HSE06-D3(BJ)//r²SCAN+rVV10 predicts that the reaction O-H* + (O)2TaCl3* → (O)3TaCl2* + HCl (later ligand exchange; following O-H* + TaCl5 → O-TaCl4* + HCl and then O-H* + O-TaCl4* → (O)2TaCl3* + HCl; the grafted Ta is bonded to two O and one OH of the surface) on hydroxylated α-Al₂O₃(0001), with 15.3 bridging OH per nm² (A_cell = 1.37 nm²) has a theoretical thin-slab E_g including surface states prior to reaction of 4.89 eV, a slab HOMO energy vs. vacuum before reaction of -7.72 eV, a pre-reaction slab LUMO (vs. vacuum) of -2.83 eV, a theoretical E_LUMO − E_HOMO of the thin slab after the step (surface states counted, any volatile product removed) of 5.26 eV, a slab HOMO energy vs. vacuum after reaction (any gas-phase product removed) of -7.68 eV and an energy of the slab's lowest unoccupied state relative to the vacuum level after reaction and removal of any gas-phase product of -2.42 eV. HSE06-D3(BJ)//r²SCAN+rVV10 gives the etch step (*O)ZrF3 + HCl(g) → *OH + ZrClF3(g) (HCl breaking the last Zr-O back bond; once the site has reacted with 2 HF; Zr in place of the reacting Si atom; the site also has a dative bond to *OH) on α-cristobalite SiO₂(101) surface with 4.9 single silanols/nm² (A_cell = 1.63 nm²) a theoretical E_g of the thin slab before reaction, surface states included of 7.63 eV, a slab HOMO energy vs. vacuum before the reaction step of -9.45 eV, an E_LUMO (slab, before reaction, vs. vacuum) of -1.83 eV, a theoretical post-step slab gap (thin slab, incl. surface states, free of gaseous products) of 7.64 eV, a highest occupied energy level of the slab relative to vacuum after the reaction step and removal of any gaseous product of -9.08 eV and a slab LUMO energy vs. vacuum after reaction, with any gas-phase product removed of -1.45 eV.